compound & space group & method & formation energy [eV/atom] & observed \\
\hline
MgCd$_{3}$Te$_{4}$ & P$\bar{4}$3m, No. 215 & r²SCAN+rVV10 & -0.56 & - \\
Ca4P2O & I4/mmm & r2SCAN & -1.91 & - \\
Pt2Ag7 & P-3m1 & r²SCAN+rVV10 & -0.04 & - \\
YbPtAl & Pnma & r2SCAN & -1.16 & - \\
CaAl$_{2}$O$_{4}$ & P2/m, No. 10 & r2SCAN & -3.23 & CaAl2O4 (P21/c): formation enthalpy -2327 kJ/mol (298 K) \\
MgZnO2 & I41/amd & r²SCAN+rVV10 & -2.31 & - \\
RbCu$_{4}$Sn$_{2}$ & R$\bar{3}$m, No. 166 & r2SCAN & -0.04 & - \\
Mg$_{4}$Rh$_{2}$Pt & I4/mmm, No. 139 & r2SCAN & -0.59 & - \\